Calculations on monoclinic ScSb3Te6 (space group C2/m) with r²SCAN+rVV10 yield a density of 6.01 g/cm^3 and an atomisation energy per atom of 3.22 eV/atom.

With DFT (r2SCAN), we obtain for Pr4Mn8GeSi3C4 (space group P4mm) a density of 5.74 g/cm^3, a signed distance to the hull of all other phases (positive above) of 187 meV/atom and a DOS(E_F) of 0.48 per eV per atom.

With DFT (r2SCAN), we obtain for rhombohedral KLi3Ti2F12 (space group R-3c) a density of 2.28 g/cm^3, a signed distance to the hull of all other phases (positive above) of 28 meV/atom and an atomisation energy per atom of 4.90 eV/atom.

With DFT (r2SCAN), we obtain for triclinic BaAg2MnO6 (space group P1) a density of 5.68 g/cm^3, a signed distance to the hull of all other phases (positive above) of 27 meV/atom, an atomisation energy per atom of 4.16 eV/atom and a DOS(E_F) of 0.28 per eV per atom.